First-principles data

r²SCAN on HSE06 geometries gives the point defect Rh_Si in 4H-SiC [P6_3mc] (4H polytype, charge -1, spin 1, on the hexagonal site of Si, about Cs symmetry, nucleus: C with 3 Si at 1.83 Å and 1 Rh at 2.08 Å, 2.08 Å from the atom with the most spin) (remark: the ground state is unsure) an atomic spin population (Voronoi partitioning) of 0.182 electrons. PBEsol on HSE06 geometries gives the point defect Pt_Hf in HfZrO4 [Pc] (polar orthorhombic phase, Hf and Zr in alternate (001) planes, charge -1, spin 1/2, about C1 symmetry, nucleus: Zr with 7 O at 2.03 to 2.28 Å, 3.22 Å from the atom with the most spin) an atomic spin population (Voronoi partitioning) of -0.002 electrons. PBEsol on HSE06 geometries gives the Nb_Hf–Zr_Hf pair in monoclinic HfO2 [P2_1/c] (charge 0, spin 1/2, about C1 symmetry, nucleus: Hf with 7 O at 2.05 to 2.25 Å, 3.45 Å from the atom with the most spin) an atomic spin population (Voronoi partitioning) of 0.009 electrons. r²SCAN on HSE06 geometries gives Na on C's site in C [Fd-3m] (charge 0, spin 3/2, about Td symmetry, nucleus: C with 3 C at 1.48 Å and 1 Na at 1.90 Å, with the most spin, mean of 4 alike) an atomic spin population (Voronoi partitioning) of 0.520 electrons.